Computed values

crystal	system	theory	remark	result
the sublimation 2 BeCl2(s) → Be2Cl4(g)	chain structure, space group Ibam, 2 formula units per primitive cell	r²SCAN-D4//rev-vdW-DF2	the same calculation in rev-vdW-DF2 missed its lab check on differences between like compounds	static sublimation energy (no vibrations) 152.2 kJ/mol; sublimation enthalpy at 298 K 148.3 kJ/mol
sublimation In2(dmap)2(Me)4(s) → In2(dmap)2(Me)4(g)	disordered molecular crystal modeled as ordered, space group P21/c, 4 formula units in the primitive cell	PBE0-D4//rev-vdW-DF2	the same calculation in rev-vdW-DF2 missed its lab check on differences between like compounds	static sublimation energy (no vibrations) 108.6 kJ/mol; sublimation enthalpy at 298 K (estimated as the static energy minus 2RT) 103.6 kJ/mol; D4 dispersion part of the static sublimation energy 120.3 kJ/mol